DFT results

r2SCAN meta-GGA gives an unsupported Ø 0.43 nm nanowire with [2-1-10] axial orientation, made of Al3Ir (P63/mmc) (4 atoms/cell, cell formula Al3Ir, 300 K, I ∥ wire axis) (remark: not checked against measurements; magnetic here, unlike the bulk, perhaps spuriously; another spin state competes) a ballistic conductance (Fermi level shifted by -0.2 eV) of 2.32 G₀, a ballistic conductance (Fermi level shifted by -0.1 eV) of 1.95 G₀, a ballistic conductance (Fermi level shifted by +0.1 eV) of 1.49 G₀ and a ballistic conductance (Fermi level shifted by +0.2 eV) of 1.39 G₀.